Simulation summary

a-SiO<sub>2</sub> slab with 4.1 surface OH per nm², reaction O-H* + HfCl4 → O-HfCl3* + HCl at a full inhibitor layer of 1,3-diisopropylimidazol-2-ylidene (bound by IiPr + H* → C9H17N2*; 0.7 per nm²), in-plane cell area 1.45 nm², pressure of the gas 10 Pa by transition-state theory on r2SCAN+rVV10 (remark: not checked against measurements; one patch of a glass that a learned potential made; the slab has a lower form; with estimated vibrations) → log10 of the net rate per site in s⁻¹, ignoring competing reactions (150 °C) -0.8, log10 of the net rate per site in s⁻¹, ignoring competing reactions (250 °C) 1.9, log10 of the net rate per site in s⁻¹, ignoring competing reactions (350 °C) 3.5